| Crystal | Symmetry | Method | Result |
|---|---|---|---|
| diborane (B2H6) | #14 | DFT-HSE06 | computed least direct gap 6.93 eV; computed band gap with spin-orbit coupling 6.80 eV |
| Zr2Fe2GeSiC | #8 | DFT-r2SCAN | resistivity times mean free path along worst axis 36.4 ×10⁻¹⁶ Ω m² |
| Y2RuIr3Ge4 | P-4m2 | DFT-r2SCAN | electrons per atom (filled shells, Y 4d) 1.9; band centre from the Fermi level (filled shells, Y 4d) -2.77 eV; electrons per atom (filled shells, Ru 4d) 7.5; band centre from the Fermi level (filled shells, Ru 4d) -2.25 eV; electrons per atom (filled shells, Ir 5d) 8.1; band centre from the Fermi level (filled shells, Ir 5d) -3.14 eV |
| BaGa2Se4 | #97 | r²SCAN+rVV10 | mean Bader charge (Ba) 1.51 e; mean Bader charge (Ga) 1.08 e; mean Bader charge (Se) -0.92 e |
| Ba2MnNbO6 | #15 | r²SCAN+U | electrons per atom (filled shells, O 2p) 5.1; band centre from the valence band top (filled shells, O 2p) -2.83 eV |
| FePd2Se6 | C2/m | r²SCAN+rVV10 | nearest neighbours (Fe–Se) 2.42 Å; nearest neighbours (Pd–Se) 2.50 Å |
| Y6PtCu2 | #71 | DFT-r2SCAN | unscreened plasma energy of free electrons 1.84 eV; least unscreened plasma energy over polarisations 1.61 eV; lowest plasmon 12.22 eV; plasmonic quality −ε1/ε2 at 633 nm 0.19; sunlight absorbed by an opaque piece 42 %; daylight through a 10 nm film 25 % |
| CaMg2Pt | Cmcm | DFT-r2SCAN | width of hyperbolic range 0.00 eV; mean interband ε2 from 800 to 2500 nm 30 |
| La2RuIr3Sb4 | #115 | DFT-r2SCAN | resistivity times mean free path along worst axis 38.7 ×10⁻¹⁶ Ω m² |
| Ca2GaBi4 | #139 | r²SCAN+rVV10 | mean Bader charge (Ca) 1.38 e; mean Bader charge (Ga) -0.18 e; mean Bader charge (Bi) -0.65 e |
| C4H12Cl4FeP | #186 | r²SCAN+rVV10 | gap slope with pressure -105 meV/GPa; computed gap slope with log volume 0.90 eV; computed least direct gap slope with log volume 0.90 eV; log moment slope with log volume 0.02; hydrostatic bulk modulus 8.5 GPa |
| ScHf4In5 | #123 | DFT-r2SCAN | site moments (Sc) 0.46 μB |
| C32H40N2S2 | P-1 | r²SCAN+rVV10 | field gradient Vzz (N) -9.26 ×10²¹ V/m²; field gradient's asymmetry (N) 0.23; quadrupole coupling size (N) 4.58 MHz; highest NQR line (N) 3.70 MHz; field gradient Vzz (S) 16.9 ×10²¹ V/m²; field gradient's asymmetry (S) 0.67 |
| LaY2Ni | #63 | DFT-r2SCAN | volume 28.3 Å³/atom |
| MgNiRh | #74 | DFT-r2SCAN | interband ε2 (0.5 eV) 119; interband ε2 (0.75 eV) 77; interband ε2 (1 eV) 54; interband ε2 (1.25 eV) 39; interband ε2 (1.5 eV) 27; interband ε2 (2 eV) 17 |
| La2RhZn | #11 | DFT-r2SCAN | wavelength (dip in reflectance) 530 nm; reflectance (dip in reflectance) 48 % |